EV93 predicts that orthorhombic ZnGeP2 (space group #43) has an absorption edge at α = 10 μm⁻¹ of 2.308 eV, a reflectivity at 589 nm of 36.81 %, a refractive index at 589 nm of 4.080, a 589 nm extinction coefficient of 0.138, a refractive index at 193 nm of 1.598 and a 193 nm extinction coefficient of 2.672. Experimentally, ZnGeP2 (chalcopyrite, I-42d) has a refractive index of 3.1 (mid-infrared).
PET-OMat-S (machine-learned potential) predicts that rhombohedral LaScP2 (space group #166) has an E_form of -1.49 eV per atom.
DFT-LDA predicts that Pt7Cu (space group Fm-3m) (+1% biaxial strain in the (001) plane) has an electronic density of states near the Fermi level (within about 0.2 eV) of 1.242 states/eV per atom.
rev-vdW-DF2 gives monoclinic MnC2N2S2 (space group #12) (spin spiral, turn angle 120°) a net spin moment of 0.00 μB per atom.
GGA-PBEsol gives Mg2Hg4Se4TeS (space group Cm) a mean atomic volume of 28.3 Å³/atom.
PET-OMat-S (machine-learned potential) predicts that tetragonal LaAu4Cd3 (space group #123) has an E_form of -0.32 eV per atom.
r2SCAN meta-GGA gives tetragonal TaRh2Al (space group #123) (under uniaxial strain of -3% in the [110] direction) a unit-cell edge length a of 2.860 Å, a unit-cell edge length c of 6.983 Å, a mass density of 12.04 g/cc, a mean nearest-neighbour (NN) spacing of 2.586 Å, a shortest center-to-vertex distance in the Rh coordination polyhedron of 2.531 Å and a maximum first-shell bond length around rhodium of 3.154 Å.
r2SCAN meta-GGA predicts that orthorhombic Ag2CrSe2F (space group #59) (ferromagnetic) has a mean atomic volume of 18.3 Å³/atom.
PBE+U predicts that orthorhombic Sr2Er2Cr4O11 (space group #65) has an E_form of -2.88 eV per atom.
TM gives CuSnBi (space group P-43m) a mean atomic volume of 23.4 Å³/atom.
r2SCAN meta-GGA predicts that orthorhombic Au3Zn (space group #71) (constrained to the Au3Al lattice) has an electronic density of states near the Fermi level (within about 0.2 eV) of 0.243 states/eV per atom and an average vF of 11.57 10⁵ m/s.
GGA-PBEsol gives tetragonal In2Sb4O8BrCl (space group #139) a CBM effective mass of 0.25 m₀.
HSE06 hybrid DFT predicts that monoclinic Li2HgSiSe4 (space group #5) has a mass density of 4.752 g/cc and a mean nearest-neighbour (NN) spacing of 2.400 Å.
vdW-DF-cx predicts that orthorhombic Cd2ZnSSe2 (space group #36) (under uniaxial strain of -2.4% in the [100] direction) has a CBM effective mass of 0.10 m₀.
SOGGA11 predicts that orthorhombic Sr2ZnPBi (space group #36) (at 4 GPa) has a mean atomic volume of 28.2 Å³/atom.
PET-OMAD-S (machine-learned potential) gives Pd3Al2Sn3 (space group R-3m) a mean atomic volume of 18.2 Å³/atom.